Calculated properties

compound; system; method; remark; result
gaseous TiFCl3; name: trichlorofluorotitanium; ωB97X-D3(BJ); -; "Hirshfeld atomic charge of Ti 0.52 e; Hirshfeld atomic charge of F -0.19 e; charge on each chlorine atom by Hirshfeld partitioning -0.11 e"
P42/nmc tetragonal ZrO₂, In on 6.25% of cation sites, compensating O vacancies on 1.56% of O sites; lattice-matched to the polar phase's (111) plane under +2% biaxial strain, own minimum-energy orientation, cation disorder from a single Zr₃₀In₂O₆₃ SQS; r2SCAN+rVV10; the tetragonal cell is distorted, and is tetragonal only on average; "average transverse effective charge Z*_T of In 3.55 e; average transverse effective charge Z*_T of Zr 5.35 e; average transverse effective charge Z*_T of O -2.66 e"
2H-AlN; O_N–Ga_Al pair, most stable geometry for each charge state; HSE06; not checked against measurements; "change in defect formation energy at -1.5% volumetric strain under hydrostatic deformation, charge state +1, Fermi level at the VBM 27 meV; change in defect formation energy at +1.5% volumetric strain under hydrostatic deformation, charge state +1, Fermi level at the VBM -26 meV; formation energy at -2% (001) biaxial strain relative to the unstrained crystal, charge state +1, Fermi level at the valence band maximum -138 meV; formation energy at +2% (001) biaxial strain relative to the unstrained crystal, charge state +1, Fermi level at the valence band maximum 133 meV; formation enthalpy change of the defect in charge state +1 with uniaxial loading along [100] to -1% strain, preferred orientation, Fermi energy at the valence-band edge -32 meV; formation enthalpy change of the defect in charge state +1 with uniaxial loading along [100] to +1% strain, preferred orientation, Fermi energy at the valence-band edge 25 meV"
Al(C2H5)Br adsorbed on Al-terminated Al3Ti(110); -; rev-vdW-DF2; this method missed its lab check; E_f (vs. Al(s), HBr(g), CH₄(g), H₂(g)) -1.00 eV
free pair of neutral phosphorus atoms; lowest-energy state found, with respect to the isolated atoms; scalar-relativistic r2SCAN; not checked against measurements; "interatomic potential energy U(r) at r = 1.5 Å 0.484 eV; interatomic potential energy U(r) at r = 1.6 Å -2.399 eV; interatomic potential energy U(r) at r = 1.8 Å -4.719 eV"
CuAu-I ordered In₀.₅Ga₀.₅As; Crᵢ center, ordered alloy, lowest-energy configuration along the migration path; HSE06; "a rival form or path lies close; not checked against measurements"; "lowest eigenvalue of the elastic dipole tensor in charge state +1, with the Fermi level at the VBM (positive for lattice expansion) 4.7 eV; elastic dipole tensor, middle principal component, q = +1, E_F at VBM, positive if the defect expands the lattice 6.5 eV; highest elastic dipole principal value for the defect with charge +1, Fermi level at the top of the valence band (expansion positive) 6.5 eV"
Br-atom loss on electron ionization of gaseous VO₂Br (products: VO₂⁺ + Br + 2 e⁻); -; B2GP-PLYP-D3(BJ)//ωB97X-D3(BJ); not checked against measurements; thermodynamic threshold (T = 0 K) 12.03 eV
the reaction SiHCl2* → SiCl2* + H* on Si-terminated TaSi2(10-12); -; harmonic transition-state theory on rev-vdW-DF2; this method missed its lab check on barriers; "log10(k_f/s⁻¹) at 200 °C 11.6; log10(k_f/s⁻¹) at 300 °C 11.9; log10(k_f/s⁻¹) at 400 °C 12.1; lg(k_rev/s⁻¹) at 300 °C, site-normalised, unit coverages 10.5"
gas-phase dissociative ionization e⁻ + SiH2Ph → SiHPh⁺ + H + 2 e⁻; -; CCSD(T)//ωB97X-D3(BJ); not checked against measurements; thermodynamic threshold (T = 0 K) 10.72 eV
reaction Al(CH2CHCH2)(N(CH3)2)2* → Al(N(CH3)2)2* + CH2CHCH2* on Al/Co-terminated CoAl(110); -; rev-vdW-DF2; this method missed its lab check; transition-state energy referenced to the vapor-phase reactant -2.89 eV
the reaction Ta((CH3)3CN)(N(CH3)2)3* → Ta(CH3C(CH2)(CH3)N)(N(CH3)2)3* + H* on Al-terminated Al3Ta(110); -; harmonic transition-state theory on RPBE//rev-vdW-DF2; the reactant is unbound in this method, so this means little; "log10(k_f/s⁻¹) at 200 °C -1.3; log10(k_f/s⁻¹) at 300 °C 1.2; log10(k_f/s⁻¹) at 400 °C 2.9"
bare Cu(111); "reaction [C2H3O2]* + HfCl4 → Cl* + [C2H3O2]HfCl3* at a full inhibitor layer of acetic acid (bound by AcOH → C2H3O2* + ½ H2; 6.7 per nm²), 1.48 nm² cell, gas at 10 Pa"; transition-state theory on optB88-vdW//r2SCAN+rVV10; "not checked against measurements; with estimated vibrations"; log10[k(250 °C)/s⁻¹] for the adsorbed precursor state reacting 7.8